Computed values

According to r2SCAN+U, actinium nickel manganese oxide (Ac3Ni2MnO9) in P-3m1, No. 164 has an average Ni Bader charge of 1.40 e, an average Mn Bader charge of 1.95 e, an average Ac Bader charge of 2.29 e and an average O Bader charge of -1.29 e.
At the HSE level, LiSbSn2Te4 in P2/m, No. 10 shows a calculated band gap of 0.00 eV.
According to r2SCAN with spin–orbit coupling, sodium protactinium arsenide (NaPaAs2) in R-3m, No. 166 has a valence-band spin splitting of 0.00 meV, a VB spin-splitting coefficient α of 0.00 eV Å, a SOC-induced conduction-band spin splitting of 0.00 meV and a spin-splitting coefficient α for conduction electrons of 0.00 eV Å.
According to r²SCAN, lanthanum zinc carbide (La4ZnC) in C2/c, No. 15 has a site-resolved magnetic moment (Zn) of 0.06 μ_B.
According to r2SCAN+rVV10, AmCl4 in P-1 has an average Am Bader charge of 2.01 e and an average Cl Bader charge of -0.50 e.
According to r²SCAN, rock-salt silver chloride in Fm-3m, No. 225 has an electron DOS effective mass of 0.29 m₀, an effective conduction band density of states (300 K) of 3.9e+18 cm^-3, an effective mass of holes of 0.85 m₀, a hole DOS mass mdh of 6.6 m₀, a VB effective density of states at 300 K of 4.3e+20 cm^-3 and an energy separation between the two highest valence bands of 0.00 eV.
According to r2SCAN+rVV10, Mg2SiTe4 in Pnma, No. 62 has an enthalpy of formation of -0.62 eV per atom.
At the r²SCAN level, intermetallic GdTi6Sn4 in R-3m, No. 166 shows a magnetisation μ0M of 0.028 T and a spin polarization at EF of 39 %.
At the r2SCAN+U level, barium strontium cobalt oxide (BaSr2CoO5) in I4/mcm, No. 140 shows a magnetic moment per atom of 0.00 μ_B/atom.
According to r2SCAN shifted to the HSE06 gap, lithium cadmium fluoride (LiCdF4) in P-1, No. 2 has a refractive index at 589 nm in a direction 11° from the a axis of 1.52, a refractive index for 589 nm light polarised at an angle of 17° to the b-axis of 1.56 and a n (λ = 589 nm, E nearly ⊥ ab) of 2.58.
According to r²SCAN, NpO10P2Zn2 in C2/m, No. 12 has an electron DOS effective mass of 9.0 m₀, an effective conduction band density of states (300 K) of 6.8e+20 cm^-3, a gap to the next-higher conduction band in the same spin channel of 0.15 eV, an energy of the opposite-spin conduction band minimum above the CBM of 0.25 eV, a hole DOS mass mdh of 29 m₀ and a VB effective density of states at 300 K of 3.8e+21 cm^-3.
According to r2SCAN shifted to the HSE06 gap, potassium yttrium pyrophosphate in Cmcm, No. 63 has a threshold energy for direct absorption of 1 per micrometer of 8.10 eV, a calculated absorption onset energy minus bandgap of 0.99 eV, a threshold energy for direct absorption of 10 per micrometer of 8.31 eV, an α_dir(589 nm) of 0.00 per μm and a maximum theoretical PV efficiency for a 0.5-micrometer-thick absorber (direct absorption only) of 0.0 %.